At the v2-sregTM level, TaPt2S2Se4 in No. 8 shows a theoretical electronic band gap of 0.00 eV.

At the r²SCAN level, TiW7O16 in P1 shows a mean nearest-neighbour (NN) distance of tungsten for a coordination number of 7 of 2.072 angstrom.

According to HISS, a neutral vacant Ga site (5-fold site) in Sc3Cu6Ga5 in No. 12 (28-atom cell) has a near-Fermi-level density of states (DOS, window half-width ≈ 0.4 eV) of 0.359 states/eV per atom.

At the AM05 level, Mn at the Mo position in cubic perovskite BaMoO3 (1 in 8) shows a near-Fermi-level density of states (DOS, window half-width ≈ 0.4 eV) of 0.373 states/eV per atom, a net spin magnetic moment per cell of 5.394 μB and a largest local spin magnetic moment μ_spin of 4.092 μB.

According to BEEF-vdW, Fe at the Pt position in B20 PtAl (1 in 16) (remark: doubtful: it includes the strain energy of another functional's geometry) has an energy of substitution of 1.84 eV.

According to HSE, a (110) film of TaPd2Zn (about 8 Å thick, with Rh for the outermost Pd) has a vacuum work function of 4.63 eV.

According to HSE, the (100) surface of CoAuCu4Sn6 in C2/m (18.7 Å film) has a vacuum work function of 4.54 eV.

According to vdW-DF-cx, a sheet of HgIrCl6 in C2 (1 layer) has a cleaving energy of 0.33 J m⁻².

At the GGA-PBEsol level, RbK5P2 (11-20) in No. 156 (14.1 Å film) shows an E_vac − E_VBM of 2.26 eV.

At the r²SCAN level, the (110) surface of Ta3VW4 in P4/mmm (9.0 Å film) shows a mean nearest-neighbour (NN) spacing of 2.676 angstrom, a film thickness measured between the outermost atomic centers of 6.769 angstrom and a shortest interatomic distance of 2.549 angstrom.

At the GGA-PBEsol level, Sr2PbSnO6 in P21/c (remark: without LO-TO splitting) shows a maximum zone-center phonon frequency (no LO-TO splitting) of 639 cm^-1.

According to GGA-PBEsol, Pd at the Li position in CsLi2BiBr6 in No. 148 (1 in 6) has a unit cell dimension a of 6.901 angstrom, a lattice constant c of 25.93 angstrom, a mean dopant–neighbour distance over the 6 closest atoms of 2.832 angstrom and an atomic volume change ΔΩ/Ω_0 of 0.084 %.

At the rVV10 level, an ultrathin sheet of HgVO3 in No. 2 (1 layer) shows an electron affinity of 5.72 eV.

At the LAK level, Zr10ZnCdPb6 in P-31m (remark: doubtful: it includes the strain energy of another functional's geometry) shows an E_form of -0.21 eV per atom.

At the GGA-PBEsol level, Ag at the Ta position in CrB-type TaB (1 in 14) shows a near-Fermi-level density of states (DOS, window half-width ≈ 0.4 eV) of 0.255 states/eV per atom.

According to HSE, Y3CoAl3Sn2 in No. 189 (remark: doubtful: it includes the strain energy of another functional's geometry) has an E_form of -0.65 eV per atom.